Calculated properties

Crystal & Space group & Case & Functional & Result \\
\hline
monoclinic VSnS$_2$Se$_2$ & Pm, no. 6 & - & PBE+D3(BJ) & lattice parameter along the a axis 5.642 Å; unit cell dimension b 3.498 Å; length of lattice vector c 6.438 Å; volumetric mass density 5.121 g/cm^3; mean nearest-neighbour (NN) spacing 2.444 Å; angle β between the conventional lattice vectors a and c 91.13 deg \\
orthorhombic GeSi$_3$(010) surface & Imm2, no. 44 & H-passivated thin film, t = 6.4 Å & r2SCAN & ionization potential 4.80 eV \\
monoclinic Ge$_2$SeTe & Cm, no. 8 & neutral Te$_\text{Se}$ center (site 2 of 3), 36-atom simulation cell & rSCAN & calculated largest spacing between adjacent energy levels near the Fermi level 0.377 eV; calculated energy gap between occupied and unoccupied states 0.377 eV \\
rhombohedral cadmium silicon phosphide(11$\bar{2}$0) surface & R3m, no. 160 & d$_{slab}$ = 5.9 Å & PBEsol & near-Fermi-level density of states (DOS, window half-width ≈ 0.2 eV) 0.473 states/eV per atom \\